{"compound": "Li4Cu3MnO8", "space_group": "R-3m", "method": "HSE06 hybrid DFT", "sizes of the largest moments within atomic spheres (Mn) [μB]": 2.82, "sizes of the largest moments within atomic spheres (Cu) [μB]": 1.05, "sizes of the largest moments within atomic spheres (O) [μB]": 0.38}
{"compound": "Rb3Li2GaF9", "space_group": "P-3m1", "method": "HSE06 hybrid DFT", "sizes of the largest moments within atomic spheres (F) [μB]": 0.34}
{"compound": "MgMnAsO6", "space_group": "No. 163", "method": "HSE06 hybrid DFT", "sizes of the largest moments within atomic spheres (Mn) [μB]": 2.69, "sizes of the largest moments within atomic spheres (O) [μB]": 0.36}
{"compound": "Ba3CaPt2O9", "space_group": "No. 164", "method": "HSE06 hybrid DFT", "sizes of the largest moments within atomic spheres (Pt) [μB]": 0.42, "sizes of the largest moments within atomic spheres (O) [μB]": 0.16}
{"compound": "Cu3MgFe2O8", "space_group": "No. 166", "method": "HSE06 hybrid DFT", "sizes of the largest moments within atomic spheres (Fe) [μB]": 3.93, "sizes of the largest moments within atomic spheres (Cu) [μB]": 1.03, "sizes of the largest moments within atomic spheres (O) [μB]": 0.15}
{"compound": "Rb3Pb2CuCl9", "space_group": "P-3m1", "method": "HSE06 hybrid DFT", "sizes of the largest moments within atomic spheres (Cu) [μB]": 0.65}
{"compound": "RbTi2Cl8", "space_group": "No. 2", "method": "HSE06 hybrid DFT", "sizes of the largest moments within atomic spheres (Ti) [μB]": 0.72}
{"compound": "Ba2FeRhO6", "space_group": "No. 225", "method": "HSE06 hybrid DFT", "sizes of the largest moments within atomic spheres (Fe) [μB]": 4.11, "sizes of the largest moments within atomic spheres (Rh) [μB]": 1.15, "sizes of the largest moments within atomic spheres (O) [μB]": 0.24}
{"compound": "KNaRhO3", "space_group": "No. 12", "method": "HSE06 hybrid DFT", "sizes of the largest moments within atomic spheres (Rh) [μB]": 0.58, "sizes of the largest moments within atomic spheres (O) [μB]": 0.12}
{"compound": "Li3Co2Fe2O8", "space_group": "No. 2", "method": "HSE06 hybrid DFT", "sizes of the largest moments within atomic spheres (Fe) [μB]": 4.03, "sizes of the largest moments within atomic spheres (Co) [μB]": 1.04, "sizes of the largest moments within atomic spheres (O) [μB]": 0.21}
{"compound": "Co2FeO4", "space_group": "P4122", "method": "HSE06 hybrid DFT", "sizes of the largest moments within atomic spheres (Fe) [μB]": 4.03, "sizes of the largest moments within atomic spheres (Co) [μB]": 2.47, "sizes of the largest moments within atomic spheres (O) [μB]": 0.15}
{"compound": "KCo2MnCl8", "space_group": "No. 148", "method": "HSE06 hybrid DFT", "sizes of the largest moments within atomic spheres (Mn) [μB]": 4.17, "sizes of the largest moments within atomic spheres (Co) [μB]": 2.66, "sizes of the largest moments within atomic spheres (Cl) [μB]": 0.13}
{"compound": "NaTl3V2Cl9", "space_group": "No. 12", "method": "HSE06 hybrid DFT", "sizes of the largest moments within atomic spheres (V) [μB]": 2.49}
{"compound": "KPbFeOF6", "space_group": "P21/m", "method": "HSE06 hybrid DFT", "sizes of the largest moments within atomic spheres (Fe) [μB]": 4.07, "sizes of the largest moments within atomic spheres (O) [μB]": 0.56, "sizes of the largest moments within atomic spheres (F) [μB]": 0.12}
{"compound": "TlCaFe2Br8", "space_group": "P1", "method": "HSE06 hybrid DFT", "sizes of the largest moments within atomic spheres (Fe) [μB]": 3.92, "sizes of the largest moments within atomic spheres (Br) [μB]": 0.17}
{"compound": "spinel LiCr2O4", "method": "HSE06 hybrid DFT", "sizes of the largest moments within atomic spheres (Cr) [μB]": 2.55}
{"compound": "NaMn3O8", "space_group": "No. 12", "method": "HSE06 hybrid DFT", "sizes of the largest moments within atomic spheres (Mn) [μB]": 2.96, "sizes of the largest moments within atomic spheres (O) [μB]": 0.34}
{"compound": "LiV3Cl8", "space_group": "No. 166", "method": "HSE06 hybrid DFT", "sizes of the largest moments within atomic spheres (V) [μB]": 2.56}
{"compound": "MgZn2Cr3O8", "space_group": "R-3m", "method": "HSE06 hybrid DFT", "sizes of the largest moments within atomic spheres (Cr) [μB]": 2.56}